Computed values

We ran r2SCAN on GaNi₂ (space group P6₃/mmc, hexagonal) and found that its plasma frequency is 4.56 eV, its rms Fermi velocity is 4.90 ×10⁵ m/s, its resistivity times mean free path is 11.8 ×10⁻¹⁶ Ω m², its lowest plasma frequency is 3.02 eV, its highest plasma frequency is 5.16 eV and its resistivity times mean free path along best axis is 9.35 ×10⁻¹⁶ Ω m². When NbRhGe (space group Pnma) is calculated with r2SCAN, the plasma frequency is 1.61 eV, the rms Fermi velocity is 2.80 ×10⁵ m/s, the resistivity times mean free path is 56.4 ×10⁻¹⁶ Ω m², the lowest plasma frequency is 1.43 eV, the highest plasma frequency is 1.77 eV and the resistivity times mean free path along best axis is 48.1 ×10⁻¹⁶ Ω m². We ran r2SCAN+rVV10 on Sr3InO (space group P63/mmc) and found that its plasma frequency is 2.04 eV, its rms Fermi velocity is 3.36 ×10⁵ m/s, its resistivity times mean free path is 42.9 ×10⁻¹⁶ Ω m², its lowest plasma frequency is 1.81 eV, its highest plasma frequency is 2.45 eV and its resistivity times mean free path along best axis is 31.4 ×10⁻¹⁶ Ω m². When C36 Fe₂Zr (space group P6₃/mmc, hexagonal) is calculated with r2SCAN, the plasma frequency is 2.76 eV, the rms Fermi velocity is 2.70 ×10⁵ m/s, the resistivity times mean free path is 18.6 ×10⁻¹⁶ Ω m², the lowest plasma frequency is 2.75 eV, the highest plasma frequency is 2.77 eV and the resistivity times mean free path along best axis is 17.1 ×10⁻¹⁶ Ω m². When FrKTe4 (space group P4/mmm) is calculated with r2SCAN+rVV10, the plasma frequency is 6.58 eV, the rms Fermi velocity is 15.7 ×10⁵ m/s, the resistivity times mean free path is 18.7 ×10⁻¹⁶ Ω m², the lowest plasma frequency is 0.38 eV, the highest plasma frequency is 8.05 eV and the resistivity times mean free path along best axis is 12.5 ×10⁻¹⁶ Ω m². When V₂TiS₆ (space group C2/m, monoclinic) is calculated with r2SCAN+rVV10, the plasma frequency is 1.43 eV, the rms Fermi velocity is 2.39 ×10⁵ m/s, the resistivity times mean free path is 68.3 ×10⁻¹⁶ Ω m², the lowest plasma frequency is 0.32 eV, the highest plasma frequency is 1.78 eV and the resistivity times mean free path along best axis is 42.6 ×10⁻¹⁶ Ω m². We ran r2SCAN on Au₄Cu (space group C2/m, monoclinic) and found that its plasma frequency is 7.97 eV, its rms Fermi velocity is 12.2 ×10⁵ m/s, its resistivity times mean free path is 9.78 ×10⁻¹⁶ Ω m², its lowest plasma frequency is 7.62 eV, its highest plasma frequency is 8.28 eV and its resistivity times mean free path along best axis is 9.33 ×10⁻¹⁶ Ω m². We ran r2SCAN+rVV10 on Sr2CaSnN (space group P4/mmm) and found that its plasma frequency is 2.70 eV, its rms Fermi velocity is 3.59 ×10⁵ m/s, its resistivity times mean free path is 26.2 ×10⁻¹⁶ Ω m², its lowest plasma frequency is 2.16 eV, its highest plasma frequency is 3.55 eV and its resistivity times mean free path along best axis is 14.4 ×10⁻¹⁶ Ω m². We ran r2SCAN+rVV10 on CrGd₈Te₁₃Cl (space group Cmc2₁, orthorhombic) and found that its plasma frequency is 0.22 eV, its rms Fermi velocity is 1.64 ×10⁵ m/s, its lowest plasma frequency is 0.17 eV and its highest plasma frequency is 0.28 eV. When Ga₂Co₁₅Pr₂ (space group R-3m, rhombohedral) is calculated with r2SCAN, the plasma frequency is 3.07 eV, the rms Fermi velocity is 2.69 ×10⁵ m/s, the resistivity times mean free path is 18.7 ×10⁻¹⁶ Ω m², the lowest plasma frequency is 2.92 eV, the highest plasma frequency is 3.34 eV and the resistivity times mean free path along best axis is 17.9 ×10⁻¹⁶ Ω m². We ran r2SCAN on Y11Rh4Zn9 (space group Cmmm) and found that its plasma frequency is 2.71 eV, its rms Fermi velocity is 3.25 ×10⁵ m/s, its resistivity times mean free path is 24.0 ×10⁻¹⁶ Ω m², its lowest plasma frequency is 1.78 eV, its highest plasma frequency is 3.82 eV and its resistivity times mean free path along best axis is 13.5 ×10⁻¹⁶ Ω m². When AlCo₄Sc₃ (space group Pmmm, orthorhombic) is calculated with r2SCAN, the plasma frequency is 2.48 eV, the rms Fermi velocity is 3.40 ×10⁵ m/s, the resistivity times mean free path is 28.9 ×10⁻¹⁶ Ω m², the lowest plasma frequency is 2.30 eV, the highest plasma frequency is 2.81 eV and the resistivity times mean free path along best axis is 21.7 ×10⁻¹⁶ Ω m². When Al₄PdRh (space group C2/m, monoclinic) is calculated with r2SCAN, the plasma frequency is 4.33 eV, the rms Fermi velocity is 7.94 ×10⁵ m/s, the resistivity times mean free path is 22.1 ×10⁻¹⁶ Ω m², the lowest plasma frequency is 3.25 eV, the highest plasma frequency is 5.16 eV and the resistivity times mean free path along best axis is 17.0 ×10⁻¹⁶ Ω m². We ran r2SCAN on AlGaSc (space group P6₃/mmc, hexagonal) and found that its plasma frequency is 4.67 eV, its rms Fermi velocity is 6.33 ×10⁵ m/s, its resistivity times mean free path is 15.2 ×10⁻¹⁶ Ω m², its lowest plasma frequency is 3.89 eV, its highest plasma frequency is 5.93 eV and its resistivity times mean free path along best axis is 9.99 ×10⁻¹⁶ Ω m². We ran r2SCAN on Al₂GaPtSc₃Ge₂ (space group Amm2, orthorhombic) and found that its plasma frequency is 3.11 eV, its rms Fermi velocity is 3.72 ×10⁵ m/s, its resistivity times mean free path is 20.6 ×10⁻¹⁶ Ω m², its lowest plasma frequency is 2.72 eV, its highest plasma frequency is 3.42 eV and its resistivity times mean free path along best axis is 17.3 ×10⁻¹⁶ Ω m². We ran r2SCAN on ScYGe₂ (space group Pmc2₁, orthorhombic) and found that its plasma frequency is 3.62 eV, its rms Fermi velocity is 4.96 ×10⁵ m/s, its resistivity times mean free path is 19.0 ×10⁻¹⁶ Ω m², its lowest plasma frequency is 2.08 eV, its highest plasma frequency is 5.34 eV and its resistivity times mean free path along best axis is 8.89 ×10⁻¹⁶ Ω m². When NiCoTa₄ (space group I422, tetragonal) is calculated with r2SCAN, the plasma frequency is 3.52 eV, the rms Fermi velocity is 2.71 ×10⁵ m/s, the resistivity times mean free path is 11.8 ×10⁻¹⁶ Ω m², the lowest plasma frequency is 3.44 eV, the highest plasma frequency is 3.66 eV and the resistivity times mean free path along best axis is 10.9 ×10⁻¹⁶ Ω m². When Al₂Fe₆B (space group Fm-3m, cubic) is calculated with r2SCAN, the plasma frequency is 4.81 eV, the rms Fermi velocity is 3.59 ×10⁵ m/s, the resistivity times mean free path is 9.90 ×10⁻¹⁶ Ω m² and the spin polarisation of current is 48 %. When SnCu₂Ba (space group P6₃/mmc, hexagonal) is calculated with r2SCAN, the plasma frequency is 3.96 eV, the rms Fermi velocity is 6.46 ×10⁵ m/s, the resistivity times mean free path is 22.1 ×10⁻¹⁶ Ω m², the lowest plasma frequency is 2.59 eV, the highest plasma frequency is 4.50 eV and the resistivity times mean free path along best axis is 18.5 ×10⁻¹⁶ Ω m². We ran r2SCAN on Cu₃Pt₂La (space group Cmmm, orthorhombic) and found that its plasma frequency is 4.41 eV, its rms Fermi velocity is 6.16 ×10⁵ m/s, its resistivity times mean free path is 16.6 ×10⁻¹⁶ Ω m², its lowest plasma frequency is 3.30 eV, its highest plasma frequency is 5.65 eV and its resistivity times mean free path along best axis is 10.7 ×10⁻¹⁶ Ω m². We ran r2SCAN on ZrAl3-type InPd₃ (space group I4/mmm, tetragonal) and found that its plasma frequency is 3.25 eV, its rms Fermi velocity is 6.36 ×10⁵ m/s, its resistivity times mean free path is 31.1 ×10⁻¹⁶ Ω m², its lowest plasma frequency is 3.15 eV, its highest plasma frequency is 3.31 eV and its resistivity times mean free path along best axis is 29.3 ×10⁻¹⁶ Ω m². When Ni₂GdO₄ (space group Fd-3m, cubic) is calculated with r2SCAN+U, the plasma frequency is 1.53 eV, the rms Fermi velocity is 1.36 ×10⁵ m/s, the resistivity times mean free path is 33.3 ×10⁻¹⁶ Ω m² and the spin polarisation of current is 100 %. When InAgLaCa (space group F-43m, cubic) is calculated with r2SCAN, the plasma frequency is 3.99 eV, the rms Fermi velocity is 4.89 ×10⁵ m/s and the resistivity times mean free path is 16.4 ×10⁻¹⁶ Ω m². When PtIrNi₂ (space group P4/mmm, tetragonal) is calculated with r2SCAN, the plasma frequency is 4.25 eV, the rms Fermi velocity is 3.46 ×10⁵ m/s, the resistivity times mean free path is 10.4 ×10⁻¹⁶ Ω m², the lowest plasma frequency is 2.68 eV, the highest plasma frequency is 4.85 eV and the resistivity times mean free path along best axis is 8.07 ×10⁻¹⁶ Ω m². We ran r2SCAN on Ir₃RuLa₂Sb₄ (space group P-4m2, tetragonal) and found that its plasma frequency is 3.21 eV, its rms Fermi velocity is 3.86 ×10⁵ m/s, its resistivity times mean free path is 20.0 ×10⁻¹⁶ Ω m², its lowest plasma frequency is 2.09 eV, its highest plasma frequency is 3.65 eV and its resistivity times mean free path along best axis is 16.1 ×10⁻¹⁶ Ω m². We ran r2SCAN on Cu₂Ni₆N (space group Fm-3m, cubic) and found that its plasma frequency is 3.35 eV, its rms Fermi velocity is 2.44 ×10⁵ m/s and its resistivity times mean free path is 11.5 ×10⁻¹⁶ Ω m². When Ca2Ni6AlSi (space group R-3) is calculated with r2SCAN, the plasma frequency is 3.01 eV, the rms Fermi velocity is 2.77 ×10⁵ m/s, the resistivity times mean free path is 16.7 ×10⁻¹⁶ Ω m², the lowest plasma frequency is 1.68 eV, the highest plasma frequency is 3.50 eV and the resistivity times mean free path along best axis is 12.6 ×10⁻¹⁶ Ω m². We ran r2SCAN on CsNaN4 (space group I41/amd) and found that its plasma frequency is 1.91 eV, its rms Fermi velocity is 3.06 ×10⁵ m/s, its resistivity times mean free path is 45.6 ×10⁻¹⁶ Ω m², its lowest plasma frequency is 1.02 eV, its highest plasma frequency is 2.22 eV and its resistivity times mean free path along best axis is 34.4 ×10⁻¹⁶ Ω m². We ran r2SCAN on GaPd₃Ba₂ (space group Cmcm, orthorhombic) and found that its plasma frequency is 2.73 eV, its rms Fermi velocity is 4.55 ×10⁵ m/s, its resistivity times mean free path is 32.7 ×10⁻¹⁶ Ω m², its lowest plasma frequency is 1.20 eV, its highest plasma frequency is 3.66 eV and its resistivity times mean free path along best axis is 18.8 ×10⁻¹⁶ Ω m². We ran r2SCAN on SrNiRuB2 (space group I-4m2) and found that its plasma frequency is 1.72 eV, its rms Fermi velocity is 3.76 ×10⁵ m/s, its resistivity times mean free path is 65.9 ×10⁻¹⁶ Ω m², its lowest plasma frequency is 1.18 eV, its highest plasma frequency is 1.94 eV and its resistivity times mean free path along best axis is 53.7 ×10⁻¹⁶ Ω m². We ran r2SCAN on GaAuSrBa (space group Amm2, orthorhombic) and found that its plasma frequency is 3.07 eV, its rms Fermi velocity is 3.86 ×10⁵ m/s, its resistivity times mean free path is 23.0 ×10⁻¹⁶ Ω m², its lowest plasma frequency is 1.80 eV, its highest plasma frequency is 4.12 eV and its resistivity times mean free path along best axis is 15.1 ×10⁻¹⁶ Ω m². When AlZn₂AuY (space group Imm2, orthorhombic) is calculated with r2SCAN, the plasma frequency is 5.88 eV, the rms Fermi velocity is 7.54 ×10⁵ m/s, the resistivity times mean free path is 11.1 ×10⁻¹⁶ Ω m², the lowest plasma frequency is 5.41 eV, the highest plasma frequency is 6.17 eV and the resistivity times mean free path along best axis is 10.0 ×10⁻¹⁶ Ω m².